Calculated properties

crystal & symmetry & case & method & remark & result \\
\hline
Al$_{4}$Ca & I4/mmm, #139 & substitutional Al on the Ca sublattice paired with a single Ca vacancy & PBEsol & not checked against measurements & binding energy of the complex (Ca vacancy and Al on Ca's site, energy cost of separating the pair) -0.02 eV \\
the aqueous cleavage of the Si-O bond of Si(OH)3-OSiH3 (a cluster model of SiO2) by acetic acid & - & 3 further explicit waters, etchant at 1 mol/L, associative path & r2SCAN-D4/SMD//B3LYP-D4 & this method missed its lab check; the change with temperature is unreliable & log10 of the reaction rate per bond in 1/s from the Eyring equation at 80 °C with 1 M etchant 0.6 \\
reaction AlH2(N(CH3)3)* → AlH(N(CH3)3)* + H* on Al-terminated θ-CuAl2(001) & - & - & harmonic transition-state theory on RPBE//rev-vdW-DF2 & the surface itself rearranges & 200 °C forward rate constant, log10(k/s⁻¹) 7.9; 300 °C forward rate constant, log10(k/s⁻¹) 8.8; 400 °C forward rate constant, log10(k/s⁻¹) 9.5; base-10 logarithm of the per-site reverse rate constant in s⁻¹ at 300 °C and unit coverages 9.8 \\
the reaction SiCl2* → SiCl* + Cl* on Ni/Si-terminated NiSi(111) precovered with 3.5 Cl per nm² & - & 1.16 nm² cell & rev-vdW-DF2 & this method missed its lab check on clean surfaces' barriers; the saddle has no imaginary mode on a rigid slab; the surface itself rearranges; the layer rearranges into a higher form than its reference, and a lower one may exist; any barrier to entering the layer is left out & E$_{TS}$ relative to the gas-phase reactant -1.46 eV \\
bare cubic TaN(100), distorted & - & reaction BuPO3H2 → O2P(OH)Bu* + H* (by O-H scission, on the surface's metal atoms; BuPO3H2 = butylphosphonic acid), 1.54 nm² of surface per supercell & r2SCAN+rVV10 & this method missed its lab check on barriers; a structure isn't fully relaxed; the ideal slab's distortion is peculiar to this cell & E$_{TS}$ − E(separated reactants) -1.92 eV \\
amorphous In-Ga-Zn-O (In:Ga:Zn = 1:2:1) & - & Ga atom (bonded to 4 O; to 5 O without the defect; 2.45 Å from the defect) at an O vacancy holding two H (charge +2; as one H on metal and a hydroxyl; the missing O was bonded to 1 Ga and 3 Zn; nearest metals Zn at 1.8 Å, Zn at 1.9 Å, Zn at 2.1 Å, Ga at 2.4 Å and In at 3.4 Å) & LAK on r2SCAN geometries & such values missed their lab check; a learned potential made the glass & C_Q (e²qQ/h) of ⁷¹Ga 13.9 MHz \\
B-Ta2O5 & C2/c & interstitial Ag & r2SCAN with HSE06 band edges & a lower state may be missing; the carriers may be the host's own; a charge may not be stable & highest thermodynamically stable charge state 5 e \\
fourth transition state in the aqueous cleavage of the Si-N bond of Si(NHSiH3)3-NH2 (a cluster model of silicon nitride) by water (helped by H2SO4) & - & 3 further explicit waters, etchant at 1 mol/L, its parts already together, associative path; at this point: Si-N breaks & B3LYP-D4/C-PCM & - & length of the Si–N bond to the leaving group 2.659 Å; imaginary frequency (absolute value) 108 cm^-1 \\
GaInO$_{4}$Zn & P2/m, #10 & Zn$_\text{Ga}$ defect, cation-ordered structure, total magnetic moment 1 μB for q = 0 and 0 μB for q = -1 & HSE06 & such energies were too low in their lab check & vertical emission energy for radiative electron capture at charge state 0 1.33 eV; E$_{opt}$ (vertical), electron photoionization to the conduction band from charge -1 3.01 eV; vertical photoionization energy for hole emission from charge state 0 1.69 eV \\
gaseous RhCp(C2H4)(CO) & - & name: carbonyl(cyclopentadienyl)(ethylene)rhodium & ωB97X-D3(BJ) & - & Hirshfeld charge of the rhodium atom 0.29 e; Hirshfeld (stockholder) charge of coordinated cyclopentadienyl -0.10 e; Hirshfeld charge on the C2H4 ligand -0.12 e; Hirshfeld charge on the CO ligand -0.08 e \\
clean MgO(100) & - & Cl atom (bonded to Mg of the surface) of reacted SiMe3Cl (split into C3H9Si (on O) and Cl (on Mg)), surface coverage 0.71 nm⁻² & PBEsol ΔSCF on r2SCAN+rVV10 geometries & not checked against measurements; other products may be lower & ΔBE(Cl 2p3/2) relative to gas-phase (CH3)3SiCl (Cl bonded to Si) -4.06 eV \\
interstitial Mg atom in a-SiOₓ (x = 1.5) & - & charge state +1, averaged over the lowest-energy site in each cell & r2SCAN & this method missed its lab check; the glass is a bond-switching model & distance between Mg and the closest atom 2.06 Å \\